Calculated properties

PET-OMat-S (machine-learned potential) gives KAlSbH in R3m (+1% (0001) biaxial strain) an energy relative to the unstrained structure of 1.219 meV atom⁻¹ and an average of the two in-plane principal stresses (tension taken as positive) of 0.716 GPa.